Simulation summary

W2Mo2Ge3Si5 (No. 6) was studied in PBEsol, where its mean density of states in a window of roughly ±0.4 eV centred on E_F equals 0.171 states/eV per atom.
A neutral Cd vacancy in CdZnSe2 (Pmc21) (32-atom cell) was studied in RPBE (remark: doubtful: the moment doesn't fit the electron count, so bands are partly filled on this k-mesh), where its total spin magnetic moment of the cell equals 1.25 μ_B and its largest atomic spin magnetic moment equals 0.253 μ_B.
Ca3As2O8 (No. 166) was studied in r2SCAN, where its cell volume per atom equals 12.7 Å³/atom.
the (010) PtCu3 surface (No. 12) (8.1 Å film) was studied in LDA, where its mean density of states in a window of roughly ±0.2 eV centred on E_F equals 0.325 states/eV per atom.
Within PBE, gallium substituting for germanium (Ga_Ge) (next to 2 S and 4 Se) in a sheet of GeSSe (1 in 16) is found to have a workfunction of 5.80 eV.
An ultrathin sheet of Sc2Te3 (scandium(III) telluride) (No. 166) (3 layers) was studied in PBE, where its conduction band minimum below the vacuum level equals 4.89 eV.
the (110) chalcopyrite cadmium germanium arsenide surface (No. 122) (12.6 Å film) was studied in PW91 (remark: doubtful: it includes the strain energy of another functional's geometry), where its surface energy per unit area equals 0.50 J/m².
In substituting for Sb in rhombohedral Sb (R-3m) (1 in 32) was studied in r2SCAN, where its mean density of states in a window of roughly ±0.4 eV centred on E_F equals 0.201 states/eV per atom.
Within LDA, the (010) surface plane of Mo2NiB2 (molybdenum nickel boride) (No. 71) (6.7 Å film) is found to have a mean density of states in a window of roughly ±0.2 eV centred on E_F of 0.463 states/eV per atom.
Within rev-vdW-DF2, a neutral tungsten-on-niobium antisite (W_Nb) in NbWTe4 (No. 187) (24-atom cell) is found to have a mean outward NN displacement Δr around the defect of -0.054 Å and a max. displacement of host atoms of 0.129 Å.
Within PBE+D3, LiCuS (No. 131) is found to have an effective mass of electrons of 0.13 m_e.
The (11-20) surface of InGaZnO4 (R3m) (4.9 Å film) was studied in r2SCAN (remark: doubtful: the cells may differ in a second way, such as a distortion that only some of them made, so their differences needn't come from the stated change), where its conduction band minimum below the vacuum level equals 4.38 eV.
Within PBE, the neutral germanium vacancy (V_Ge) in GeSi5 (No. 2) (24-atom cell) (remark: doubtful: the cell, or its vacuum, may be too small for this result) is found to have a mean outward NN displacement Δr around the defect of 0.160 Å and a max. displacement of host atoms of 0.794 Å.
the (10-10) wurtzite indium nitride surface (9.2 Å film) was studied in PBE+D3, where its IP equals 5.13 eV.
Within PBEsol, the (101) BeTa2 surface (No. 140) (7.5 Å film) is found to have a surface energy per unit area of 3.11 J/m².
The (100) surface of Ag2CuSn (Pmn21) (9.5 Å film) was studied in r2SCAN, where its mean density of states in a window of roughly ±0.2 eV centred on E_F equals 0.238 states/eV per atom.